First-principles data

Ca₂CdO₃, thin (001)-oriented layer, parent-cubic {110} orientation, with a thickness of about 10 Å by PBEsol -> E_vac − E_CBM 2.0 eV
SnTeS₄ (Pmn2₁), 2D slab, 1L by PBEsol+D3(BJ) -> E_vac − E_CBM 5.2 eV
niobium oxide dibromide (NbOBr₂) (C2), 2D slab, 1L by mTASK -> E_vac − E_CBM 4.4 eV
RbLi₂F₃ (Immm), (100) surface, 9.6 Å thick by mBEEF -> E_vac − E_CBM 0.9 eV
CuIn₂Se₃Cl (Cm), (010) surface, 10.2 Å thick by LDA -> E_vac − E_CBM 4.7 eV
AgCd₂AlO₄ (I4̄2m), (100) surface, 7.6 Å thick by PBEsol -> E_vac − E_CBM 6.2 eV
Si₂CGe (Fmm2), (110) surface, 8.1 Å thick by TASK -> E_vac − E_CBM 4.4 eV
LiBiF₄ (I4₁/a), (101) surface, 14.3 Å thick by PBEsol -> E_vac − E_CBM 2.0 eV